Computed values

With DFT-PBEsol, we obtain for monoclinic RbScSeS [Pm] (3 + 3 superlattice) an average volume per atom of 25.1 Å^3/atom. Calculations on orthorhombic ZrTa3Al2 [Fmm2] with DFT-PBEsol yield an average volume per atom of 17.6 Å^3/atom. With PBEsol+D3(BJ), we obtain for SrCdSb2 [P4/nmm] an average volume per atom of 26.5 Å^3/atom. Calculations on orthorhombic WPt2Co [Ama2] with DFT-r2SCAN yield an average volume per atom of 14.3 Å^3/atom. Calculations on trigonal NiIr2Si2 [P-3m1] with DFT-HSE06 yield an average volume per atom of 13.3 Å^3/atom. With MACE-MPA-0 (machine-learned potential), we obtain for NaScS2 [P3m1] an average volume per atom of 20.6 Å^3/atom. With SevenNet-l3i5 (machine-learned potential), we obtain for orthorhombic NbCuNi [Imma] (1 + 1 superlattice) an average volume per atom of 13.5 Å^3/atom. Calculations on tetragonal CdAs2 [I4_122] with DFT-r2SCAN yield an average volume per atom of 25.3 Å^3/atom. Calculations on tetragonal LaRuIrAsSi [P4mm] (1 + 1 superlattice) with WC yield an average volume per atom of 17.8 Å^3/atom. With PET-OMat-S (machine-learned potential), we obtain for ZrSnSe2S2 [C2] (1 + 1 superlattice) an average volume per atom of 33.4 Å^3/atom. With DFT-r2SCAN, we obtain for tetragonal CeSeBr [P4/nmm] an average volume per atom of 26.9 Å^3/atom. Calculations on tetragonal La2Ni2SnSiN2 [P4mm] (1 + 1 superlattice) with DFT-r2SCAN yield an average volume per atom of 16.7 Å^3/atom.